DFT results

Within r²SCAN, Si substituting for Bi in BiI6InNa2 (space group No. 146) (1/4 substitution) is found to have a lattice constant a of 7.986 Å, a lattice constant c of 22.13 Å, a mean distance from the doped site to its 6 nearest neighbours of 2.899 Å and a change in volume per atom of -3.114 %.